HSE gives regular bond between two silicon atoms near the Si(001)/Si₄O₅N₂ interface (1.0 Å deep in the Si from interface 1, site with 1 O and 3 Si bonds) (remark: one site in one model) a net spin moment (charge state +2) of 0.00 μB and a shortest distance across the vacancy, Si-Si (charge state +2) of 4.21 Å. HSE gives a Si dangling bond (backed by two Ge and one Si) with Sb in place of the Si near the interface of HfO2/SiO2 on Si0.75Ge0.25(001) strained to Si (Si₀.₇₅Ge₀.₂₅ side of interface 4, the lower (001) face of Si₀.₇₅Ge₀.₂₅ against SiO₂, 0.6 Å in) (remark: one site in one model) a net spin moment (charge state 0) of 0.00 μB, a length of the Sb atom's shortest bond, to Ge (charge state 0) of 2.593 Å and an intrinsic atomic orbital (IAO) charge of the Sb atom (charge state 0) of 0.07 e. rev-vdW-DF2 on r2SCAN+rVV10 geometries predicts that an isolated B atom on suspended pristine monolayer h-BN (at the transition state for permeation) (remark: bonds of the sheet break open; changing places with one of the sheet's atoms may be far easier) has a net spin moment of 1 μB. HSE gives a Si dangling bond (backed by two N and one O) with As in place of the Si near the interface of SiO2 on Si3N4 (0.7 Å into the a-Si₃N₄ from interface 2) (remark: one site in one model) a net spin moment (charge state -1) of 1 μB, a length of the As atom's shortest bond, to N (charge state -1) of 1.789 Å, an intrinsic atomic orbital (IAO) charge of the As atom (charge state -1) of 0.74 e and a largest Hirshfeld spin of one atom, on As (charge state -1) of 0.63 μB. HSE predicts that an O vacancy near the interface of amorphous Al2O3 on amorphous In3GaZn2O8 (3.2 Å into the amorphous Al2O3 from interface 2, at a site bonded to 3 Al) (remark: one site in one model) has a net spin moment (charge state +2) of 0.00 μB and a shortest distance across the vacancy, Al-Al (charge state +2) of 3.03 Å. HSE predicts that the •Si≡N3 defect near the interface of Si₃N₄ on polar-face Al₀.₂₅Ga₀.₇₅N (a-Si₃N₄/Al₀.₂₅Ga₀.₇₅N(000-1) N-face, interface 2, 5.1 Å into the a-Si₃N₄) (remark: one site in one model) has a net spin moment (charge state +1) of 0.00 μB, a length of the Si atom's shortest bond, to N (charge state +1) of 1.634 Å and an intrinsic atomic orbital (IAO) charge of the Si atom (charge state +1) of 1.49 e. HSE predicts that In-site Sn complexed with added H near the boundary between amorphous Al₂O₃ and the (001) face of bixbyite In₂O₃ (site in bixbyite In₂O₃, depth 0.9 Å, origin at interface 1) (remark: one site in one model) has a net spin moment (charge state +2) of 0.00 μB. HSE gives an interstitial H atom close to the interface of HfO₂/SiO₂ with Si₀.₅Ge₀.₅(001) pseudomorphically strained to Si (3.0 Å into the amorphous SiO2 from interface 2, the first interface of SiO2 with HfO2, bonded to 1 O at charge +1, bonded to 1 Si at charge -1) (remark: one site in one model) a net spin moment (charge state +1) of 0.00 μB, a length of the H atom's shortest bond, to O (charge state +1) of 0.973 Å and an intrinsic atomic orbital (IAO) charge of the H atom (charge state +1) of 0.45 e. HSE predicts that an O vacancy with added S near the interface of amorphous SiO2 on amorphous InGaZnO4 (model 2) (1.3 Å into the amorphous InGaZnO4 from interface 2) (remark: one site in one model) has a net spin moment (charge state +1) of 1 μB, a length of the S atom's shortest bond, to Zn (charge state +1) of 2.29 Å, an intrinsic atomic orbital (IAO) charge of the S atom (charge state +1) of -0.34 e and a largest Hirshfeld spin of one atom, on S (charge state +1) of 0.40 μB. HSE gives an O vacancy near the interface of a HfO₂ and SiO₂ bilayer on Si(110), HfO₂ outermost (in amorphous HfO₂, 3.5 Å from the first SiO₂/HfO₂ interface (interface 2), site coordinated by 3 Hf) (remark: one site in one model; the defect moves or rebonds away from this site) a net spin moment (charge state +1) of 1 μB, a shortest distance across the vacancy, Hf-Hf (charge state +1) of 3.19 Å and a largest Hirshfeld spin of one atom, on Hf (charge state +1) of 0.35 μB. HSE predicts that S-decorated O vacancy near the interface of amorphous HfO₂ on amorphous InGaZn₄O₇ (0.2 Å into the a-HfO₂ from interface 1) (remark: one site in one model) has a net spin moment (charge state +3) of 1 μB, a length of the S atom's shortest bond, to O (charge state +3) of 1.574 Å, an intrinsic atomic orbital (IAO) charge of the S atom (charge state +3) of 0.40 e and a largest Hirshfeld spin of one atom, on S (charge state +3) of 0.54 μB. HSE gives Al on Zn's site with added H near the interface of amorphous Al2O3 on amorphous InGaZn4O7 (2.3 Å into the amorphous InGaZn4O7 from interface 1) (remark: one site in one model) a net spin moment (charge state +2) of 0.00 μB.